First-principles data

| formula | case | method | remark | result |
|---|---|---|---|---|
| amorphous indium gallium zinc oxide with an atomic ratio of In:Ga:Zn = 3:1:1 | In atom (bonded to 5 O; 3.30 Å from the defect) at interstitial H (charge -1; as H on metal; nearest metals Zn at 1.7 Å, In at 1.9 Å, Zn at 2.3 Å, In at 2.7 Å and In at 3.3 Å) | r²SCAN | such values missed their lab check, which had only other elements; a learned potential made the glass; usually not the lowest form at this charge; includes a lasting rearrangement of the glass | indium-115 quadrupolar coupling C_Q -228 MHz; η (EFG) 0.42 |
| amorphous oxide of In and Ga in the atomic ratio 3:1 | In atom (bonded to 6 O at 2.06 to 2.55 Å), defect-free, quenched sample 3 | LAK on r²SCAN geometries | such values missed their lab check, which had only other elements; a learned potential made the glass | indium-115 quadrupolar coupling C_Q -321 MHz |
| amorphous oxide of In and Ga in the atomic ratio 1:1 | In atom (bonded to 6 O at 2.05 to 2.39 Å), defect-free, quenched sample 2 | r²SCAN | such values missed their lab check, which had only other elements; a learned potential made the glass | indium-115 quadrupolar coupling C_Q -319 MHz; η (EFG) 0.54 |
| amorphous InGaZnO4 of low density (5.53 g/cm³) | In atom (bonded to 4 O and 1 H; to 5 O without the defect; 1.86 Å from the defect) at interstitial H (charge -1; as H on metal; nearest metals Zn at 1.7 Å, In at 1.9 Å, Zn at 3.0 Å, Ga at 3.3 Å and Ga at 3.5 Å) | LAK on r²SCAN geometries | such values missed their lab check, which had only other elements; a learned potential made the glass; usually not the lowest form at this charge | indium-115 quadrupolar coupling C_Q 145 MHz |
| amorphous In-Ga-Zn oxide (In:Ga:Zn = 10:1:1) | In atom (bonded to 5 O; 3.64 Å from the defect) at interstitial H (charge -1; as a hydroxyl; nearest metals In at 2.6 Å, Ga at 2.6 Å, Ga at 2.8 Å, In at 2.8 Å and In at 3.1 Å) | r²SCAN | such values missed their lab check, which had only other elements; a learned potential made the glass; it may ionize in a larger cell; metals trap two of the electrons, and in HSE06 such forms are almost never as stable as charge +1; includes a lasting rearrangement of the glass | indium-115 quadrupolar coupling C_Q -327 MHz; η (EFG) 0.61 |
| amorphous indium gallium zinc oxide with an atomic ratio of In:Ga:Zn = 4:2:3 | In atom (with a share of the trapped electrons; neighbours O at 2.09, 2.27 and 2.37 Å; nearest metal Zn at 2.74 Å; 2.63 Å from the defect) at interstitial H (charge -1; as a hydroxyl; nearest metals Zn at 2.5 Å, Zn at 2.5 Å, In at 2.6 Å, In at 2.9 Å and In at 3.0 Å) | r²SCAN | such values missed their lab check, which had only other elements; a learned potential made the glass; it may ionize in a larger cell; metals trap two of the electrons, and in HSE06 such forms are almost never as stable as charge +1 | indium-115 quadrupolar coupling C_Q -418 MHz; η (EFG) 0.38 |
| amorphous indium gallium zinc oxide with an atomic ratio of In:Ga:Zn = 2:1:3 | In atom (with a share of the trapped electrons; neighbours O at 2.08, 2.09, 2.34 and 2.46 Å; nearest metal Ga at 2.62 Å; 2.65 Å from the defect) at interstitial H (charge -1; as a hydroxyl; nearest metals Zn at 2.4 Å, Zn at 2.5 Å, In at 2.6 Å, In at 2.6 Å and In at 2.7 Å) | LAK on r²SCAN geometries | such values missed their lab check, which had only other elements; a learned potential made the glass; metals trap two of the electrons, and in HSE06 such forms are almost never as stable as charge +1; includes a lasting rearrangement of the glass; the sign means little, as η is near 1 | indium-115 quadrupolar coupling C_Q 288 MHz; η (EFG) 0.93 |
| amorphous indium gallium zinc oxide with an atomic ratio of In:Ga:Zn = 2:2:1 | In atom (bonded to 6 O at 2.07 to 2.48 Å), defect-free, quenched sample 3 | LAK on r²SCAN geometries | such values missed their lab check, which had only other elements; a learned potential made the glass | indium-115 quadrupolar coupling C_Q -276 MHz |
| amorphous In-Ga-Zn oxide (In:Ga:Zn = 3:1:2) | In atom (bonded to 6 O at 2.17 to 2.28 Å), defect-free, quenched sample 7 | LAK on r²SCAN geometries | such values missed their lab check, which had only other elements; a learned potential made the glass | indium-115 quadrupolar coupling C_Q -69 MHz |
| amorphous In-Ga-Zn oxide (In:Ga:Zn = 4:1:1) | In atom (bonded to 5 O at 2.04 to 2.47 Å), defect-free, quenched sample 2 | r²SCAN with semicore states | such values missed their lab check, which had only other elements; a learned potential made the glass | indium-115 quadrupolar coupling C_Q 272 MHz |
| amorphous In-Zn oxide (In:Zn = 5:1) | In atom (bonded to 5 O; to 6 O without the defect; 3.14 Å from the defect) at interstitial H (charge -1; as a hydroxyl; nearest metals In at 2.4 Å, In at 2.6 Å, In at 2.6 Å, In at 2.9 Å and In at 3.0 Å) | HSE06 on r²SCAN geometries | such values missed their lab check, which had only other elements; a learned potential made the glass; it may ionize in a larger cell; metals trap two of the electrons, and in HSE06 such forms are almost never as stable as charge +1; includes a lasting rearrangement of the glass | indium-115 quadrupolar coupling C_Q 317 MHz |
| amorphous form of In₂O₃ | In atom (bonded to 6 O; 2.64 Å from the defect) at interstitial H (charge -1; as H on metal; nearest metals In at 1.9 Å, In at 1.9 Å, In at 2.6 Å, In at 2.6 Å and In at 3.8 Å) | r²SCAN | such values missed their lab check, which had only other elements; a learned potential made the glass; usually not the lowest form at this charge | indium-115 quadrupolar coupling C_Q 225 MHz; η (EFG) 0.42 |